Simulation summary

Cl on O's site in amorphous Ga-Zn oxide (Ga:Zn = 1:2), at an O site originally bonded to Zn at 1.90 Å, Zn at 1.92 Å, Zn at 1.95 Å, Zn at 2.04 Å by DD-PBE0 (remark: a learned potential made the glass; not checked against measurements; one site in one model; includes a lasting rearrangement of the glass) → reaction energy of filling the O vacancy (negative if favourable) (from ½Cl2, charge 0 when empty and +1 when filled, Fermi level at the conduction band minimum) -1.07 eV, reaction energy of filling the O vacancy (negative if favourable) (from ½Cl2, charge +2 when empty and +1 when filled, Fermi level at the conduction band minimum) -2.81 eV
wurtzite AlN co-doped with In (4.17% of cation sites) and Lu (4.17% of cation sites), stress-free, one quasi-random Al44In2Lu2N48 cell, single domain by HSE06 (remark: the same calculation in r2SCAN+rVV10 missed its lab check) → piezoelectric constant d33 6.2 pm/V, piezoelectric constant d31 -2.6 pm/V, piezoelectric constant d15 -2.9 pm/V, piezoelectric constant d33,f of a clamped film (along c) 4.54 pm/V
solid Ir2(C14H18)(CO)4 (C14H18 has SMILES CC1=C(C)C2=C(C)C(C)=C(C)C2=C1C), molecular crystal, space group P21/c, 4 formula units per primitive cell by rev-vdW-DF2 → mean Ir-C bond length 2.220 Å, mean bridged Ir-Ir distance 2.958 Å, shortest intermolecular O-H contact 2.39 Å, shortest intermolecular C-H contact 2.71 Å, shortest intermolecular O-C contact 3.04 Å, shortest intermolecular Ir-C contact 4.00 Å
hydroxylated m-ZrO2(-111) slab carrying 4.5 bridging OH per nm², MoCl5 adsorbed on a full inhibitor layer of aniline (bound by aniline + OH* → C6H6N* + H2O; 2.3 per nm²), 1.33 nm² cell by r2SCAN+rVV10 (remark: not checked against measurements) → molecular adsorption energy (negative if bound) -2.14 eV
cleavage of the GeH(CO)–H bond in gas-phase GeH2(CO) by B2GP-PLYP-D3(BJ)//ωB97X-D3(BJ) (remark: not checked against measurements) → bond dissociation energy at 0 K 2.67 eV
clean Cu(111), ordered monolayer of the phosphonic acid C18H39O3P (R-PO(OH)2 → RPO3* + H2, R = octadecyl) by BEEF-vdW on rev-vdW-DF2 geometries (remark: not checked against measurements; a small difference, which magnifies errors; at one density or more, includes a rearrangement of the surface) → reaction energy per added molecule (on going from 4.55 to 5.21 per nm², negative if favourable) 1.6 eV
wurtzite AlN co-doped with Ti on 4.17% of cation sites and C on 4.17% of anion sites, stress-free, one quasi-random Al46Ti2C2N46 cell by r2SCAN+rVV10 (remark: the same calculation in HSE06 missed its lab check) → calculated band gap (counting any defect levels) 3.82 eV
H2O adsorbed on Ir(111) with an O precoverage of 9.7 nm⁻², 1.03 nm² cell by rev-vdW-DF2 (remark: the layer rearranges into a higher form than its reference, and a lower one may exist; the search may have missed a lower arrangement of the layer) → shortest bond from adsorbate O to surface Ir 2.27 Å, O-H bond length within the adsorbate 0.98 Å
amorphous SiO2 with 4.1 OH per nm², etch step (*O)3Si(OH) + HF(g) → (*O)3SiF + H2O(g) (HF replacing OH), at a site where one Si atom starts bonded to O at 1.59, O at 1.61, O at 1.64, O at 1.65 Å, 1.45 nm² cell by transition-state theory on ωB97M-V//r2SCAN+rVV10 (remark: r2SCAN+rVV10 missed its lab check on barriers; a lower path may exist; one patch of a glass that a learned potential made; one site of one small amorphous model; the surface is metastable, as it has a lower form) → log10 of the rate of crossing the barrier in s⁻¹ (from the gas at 1 Torr, per free site, 25 °C) -12.6, log10 of the rate of crossing the barrier in s⁻¹ (from the gas at 1 Torr, per free site, 250 °C) -6.2, log10 of the rate of crossing the barrier in s⁻¹ (from the gas at 1 Torr, per free site, 600 °C) -2.8, log10 of the rate constant of crossing the barrier in s⁻¹ (from the adsorbed state, 25 °C) -12.1, log10 of the rate constant of crossing the barrier in s⁻¹ (from the adsorbed state, 250 °C) -1.4, log10 of the rate constant of crossing the barrier in s⁻¹ (from the adsorbed state, 600 °C) 4.3
Mo single atom on a free-standing 1H-MoTe2 monolayer with a single O-for-Te substitution in the top Te layer, at its deepest site by r2SCAN+rVV10 → height above the sheet's mid-plane -0.02 Å, Bader charge of Mo 0.75 e, Hirshfeld moment of Mo 0.00 μB, net spin moment 0 μB, shortest Mo-O distance 2.18 Å, shortest Mo-Mo distance 2.52 Å
H⁺ elimination from IrH(PF3)3⁺ in vacuum to yield Ir(PF3)3 by ωB97M-V//ωB97X-D3(BJ) (remark: not checked against measurements) → dissociation energy at 0 K 8.73 eV
Ni(CO)4 adsorbed on Al/Ni-terminated NiAl(110) precovered with 4.3 CO per nm², 0.94 nm² cell by r2SCAN+rVV10//rev-vdW-DF2 (remark: the same calculation in rev-vdW-DF2 missed its lab check on clean surfaces; an adsorbed state may be short-lived; it may split as it lands) → adsorption energy (negative if bound) -0.69 eV, change in adsorption energy from the clean surface (positive if weaker) 0.10 eV